Simulation summary

With MS-PBEl, we obtain for Al5NiTaTi [No. 3] (remark: doubtful: it includes the strain energy of another functional's geometry) a heat of formation of -0.30 eV/atom.

Calculations on BiSc2SbO6 [No. 146] with r2SCAN yield a heat of formation of -2.58 eV/atom.

With r2SCAN, we obtain for SnZrBa2O6 [No. 123] a heat of formation of -3.10 eV/atom.

With PET-OMat-S (machine-learned potential), we obtain for BiSn4Cu2Ni6Sb [No. 1] a heat of formation of -0.09 eV/atom.